Simulation summary

Task: estimate the r2SCAN+rVV10, averaged at 300 K result for tetragonal Rb₂TlSbI₆ (I4/m).
Answer: mean hole effective mass m_h* 0.18 m_e

Task: estimate the PBEsol result for tetragonal Re₂Al₃Ge (P4mm).
Answer: logarithmic average phonon frequency ω_log 16.9 meV, defect-free London length λ_L 81 nm, coherence length ξ of the defect-free superconductor 16 nm, superconducting gap variation over the Fermi surface 86 % and λ × mean-squared phonon energy 453 meV²